First-principles data

formula; space group; system; functional; calculated E_gap [eV]
N4TaW3 (11-20) surface; P-6m2, no. 187; 7.2-Å-thick slab; HSE06 hybrid DFT; 0.0